Calculated properties

amorphous In-Ga mixed oxide with a molar In-to-Ga ratio of 1:2, O atom (bonded to 3 In and 1 Ga; to 2 In and 1 Ga without the defect; 2.85 Å from the defect) at interstitial H (charge -1; as a hydroxyl; nearest metals Ga at 2.5 Å, Ga at 2.6 Å, In at 2.6 Å, Ga at 2.8 Å and In at 2.8 Å) by LAK on r2SCAN geometries (remark: such values missed their lab check; a learned potential made the glass; metals trap two of the electrons, and in HSE06 such forms are almost never as stable as charge +1; includes a lasting rearrangement of the glass) -> ¹⁷O C_Q 2.71 MHz
amorphous In-Ga-Zn oxide (In:Ga:Zn = 3:2:1), O atom (bonded to 2 In and 1 Zn; to 2 In, 1 Ga and 1 Zn without the defect; 2.78 Å from the defect) at interstitial H (charge -1; as H on metal; nearest metals Ga at 1.7 Å, Zn at 1.7 Å, Ga at 2.4 Å, In at 2.9 Å and In at 2.9 Å) by r²SCAN (remark: such values missed their lab check; a learned potential made the glass; usually not the lowest form at this charge) -> ¹⁷O C_Q 3.77 MHz, asymmetry parameter of the nuclear quadrupole interaction 0.26
amorphous mixed oxide of indium, gallium and zinc in the atomic proportions 10:1:1, O atom (bonded to 3 In; 3.67 Å from the defect) at interstitial H (charge -1; as a hydroxyl; nearest metals In at 2.4 Å, In at 2.5 Å, In at 2.7 Å, In at 2.9 Å and Ga at 3.2 Å) by LAK on r2SCAN geometries (remark: such values missed their lab check; a learned potential made the glass; it may ionize in a larger cell; metals trap two of the electrons, and in HSE06 such forms are almost never as stable as charge +1; includes a lasting rearrangement of the glass) -> ¹⁷O C_Q 3.70 MHz
amorphous Ga-Zn mixed oxide with a molar Ga-to-Zn ratio of 1:1, O atom (bonded to 1 Ga and 3 Zn; 3.17 Å from the defect) at an O vacancy (charge +2; the missing O was bonded to 2 Ga and 1 Zn; nearest metals Zn at 1.5 Å, Ga at 2.1 Å, Ga at 2.9 Å, Zn at 3.1 Å and Ga at 3.3 Å) by HSE06 on r2SCAN geometries (remark: such values missed their lab check; a learned potential made the glass; includes a lasting rearrangement of the glass) -> ¹⁷O C_Q 3.16 MHz
amorphous In-Zn mixed oxide with a molar In-to-Zn ratio of 2:1, O atom (bonded to 2 In and 2 Zn; 3.39 Å from the defect) at two interstitial H from a split H2 (charge 0; as one H on metal and a hydroxyl; the metals nearest to either H are Zn at 1.6 Å, Zn at 2.4 Å, In at 2.5 Å, Zn at 2.6 Å and In at 2.7 Å) by HSE06 on r2SCAN geometries (remark: such values missed their lab check; a learned potential made the glass) -> ¹⁷O C_Q -1.79 MHz
amorphous In-Zn mixed oxide with a molar In-to-Zn ratio of 5:1, O atom (bonded to 3 In; 3.19 Å from the defect) at interstitial H (charge -1; as H on metal; nearest metals In at 1.9 Å, In at 2.0 Å, In at 2.9 Å, In at 3.1 Å and In at 3.3 Å) by r²SCAN (remark: such values missed their lab check; a learned potential made the glass; usually not the lowest form at this charge; includes a lasting rearrangement of the glass) -> ¹⁷O C_Q 5.15 MHz, asymmetry parameter of the nuclear quadrupole interaction 0.39
amorphous In-Zn mixed oxide with a molar In-to-Zn ratio of 1:3, O atom (bonded to 3 In and 1 Zn; 3.12 Å from the defect) at an O vacancy (charge +2; the missing O was bonded to 1 In and 3 Zn; nearest metals Zn at 2.1 Å, Zn at 2.1 Å, In at 2.5 Å, Zn at 2.8 Å and In at 3.3 Å) by r²SCAN (remark: such values missed their lab check; a learned potential made the glass) -> ¹⁷O C_Q 2.32 MHz, asymmetry parameter of the nuclear quadrupole interaction 0.54
amorphous mixed oxide of indium, gallium and zinc in the atomic proportions 4:1:1, O atom (bonded to 3 In and 1 Ga; 3.15 Å from the defect) at an O vacancy (charge 0; the missing O was bonded to 4 In; nearest metals In at 1.8 Å, In at 2.1 Å, In at 2.2 Å, In at 2.8 Å and In at 3.5 Å) by HSE06 on r2SCAN geometries (remark: such values missed their lab check; a learned potential made the glass; includes a lasting rearrangement of the glass) -> ¹⁷O C_Q -4.14 MHz